Computed values

With binary-encounter-Bethe (BEB) theory on G0W0 levels//ωB97X-D3(BJ), we obtain for gaseous B(OEt) (name: ethoxoboron) (remark: not checked against measurements) a total electron impact ionisation cross-section at 10 eV of 0.140 Å², a total electron impact ionisation cross-section at 12 eV of 0.502 Å², a total electron impact ionisation cross-section at 15 eV of 1.21 Å², a total electron impact ionisation cross-section at 20 eV of 3.02 Å², a total electron impact ionisation cross-section at 30 eV of 5.88 Å² and a total electron impact ionisation cross-section at 50 eV of 8.34 Å².
Calculations on gaseous GeH3(NHMe) (name: (methylamino)germane) with binary-encounter-Bethe (BEB) theory on G0W0 levels//ωB97X-D3(BJ) (remark: not checked against measurements) yield a total electron impact ionisation cross-section at 10 eV of 0.110 Å², a total electron impact ionisation cross-section at 12 eV of 0.396 Å², a total electron impact ionisation cross-section at 15 eV of 1.59 Å², a total electron impact ionisation cross-section at 20 eV of 4.05 Å², a total electron impact ionisation cross-section at 30 eV of 7.49 Å² and a total electron impact ionisation cross-section at 50 eV of 10.0 Å².
With binary-encounter-Bethe (BEB) theory on G0W0 levels//ωB97X-D3(BJ), we obtain for gaseous SiF2(NH3) (name: amminedifluorosilicon) (remark: not checked against measurements) a total electron impact ionisation cross-section at 10 eV of 0.226 Å², a total electron impact ionisation cross-section at 12 eV of 0.604 Å², a total electron impact ionisation cross-section at 15 eV of 1.16 Å², a total electron impact ionisation cross-section at 20 eV of 2.64 Å², a total electron impact ionisation cross-section at 30 eV of 5.23 Å² and a total electron impact ionisation cross-section at 50 eV of 7.65 Å².
Calculations on gaseous HOI (name: hypoiodous acid) with binary-encounter-Bethe (BEB) theory on G0W0 levels//ωB97X-D3(BJ) (remark: not checked against measurements) yield a total electron impact ionisation cross-section at 10 eV of 0.0208 Å², a total electron impact ionisation cross-section at 12 eV of 0.601 Å², a total electron impact ionisation cross-section at 15 eV of 1.62 Å², a total electron impact ionisation cross-section at 20 eV of 3.24 Å², a total electron impact ionisation cross-section at 30 eV of 5.36 Å² and a total electron impact ionisation cross-section at 50 eV of 6.90 Å².
Calculations on gaseous SnCl2(NMe3) (name: dichloro(trimethylamine)tin) with binary-encounter-Bethe (BEB) theory on G0W0 levels//ωB97X-D3(BJ) (remark: not checked against measurements) yield a total electron impact ionisation cross-section at 10 eV of 0.255 Å², a total electron impact ionisation cross-section at 12 eV of 1.38 Å², a total electron impact ionisation cross-section at 15 eV of 4.23 Å², a total electron impact ionisation cross-section at 20 eV of 9.53 Å², a total electron impact ionisation cross-section at 30 eV of 16.7 Å² and a total electron impact ionisation cross-section at 50 eV of 22.1 Å².
Calculations on gaseous RuF(OH) (name: fluoro(hydroxo)ruthenium) with binary-encounter-Bethe (BEB) theory on G0W0 levels//ωB97X-D3(BJ) (remark: not checked against measurements) yield a total electron impact ionisation cross-section at 10 eV of 0.0270 Å², a total electron impact ionisation cross-section at 12 eV of 0.328 Å², a total electron impact ionisation cross-section at 15 eV of 1.27 Å², a total electron impact ionisation cross-section at 20 eV of 3.14 Å², a total electron impact ionisation cross-section at 30 eV of 5.72 Å² and a total electron impact ionisation cross-section at 50 eV of 8.04 Å².
With binary-encounter-Bethe (BEB) theory on G0W0 levels//ωB97X-D3(BJ), we obtain for gaseous SeH(NH2) (name: amidohydridoselenium) (remark: not checked against measurements) a total electron impact ionisation cross-section at 10 eV of 0.163 Å², a total electron impact ionisation cross-section at 12 eV of 0.757 Å², a total electron impact ionisation cross-section at 15 eV of 1.84 Å², a total electron impact ionisation cross-section at 20 eV of 3.58 Å², a total electron impact ionisation cross-section at 30 eV of 5.85 Å² and a total electron impact ionisation cross-section at 50 eV of 7.47 Å².
With binary-encounter-Bethe (BEB) theory on G0W0 levels//ωB97X-D3(BJ), we obtain for gaseous SbMe2(NEtMe) (name: (ethylmethylamido)dimethylantimony) (remark: not checked against measurements) a total electron impact ionisation cross-section at 10 eV of 0.668 Å², a total electron impact ionisation cross-section at 12 eV of 1.75 Å², a total electron impact ionisation cross-section at 15 eV of 4.19 Å², a total electron impact ionisation cross-section at 20 eV of 9.57 Å², a total electron impact ionisation cross-section at 30 eV of 17.0 Å² and a total electron impact ionisation cross-section at 50 eV of 22.4 Å².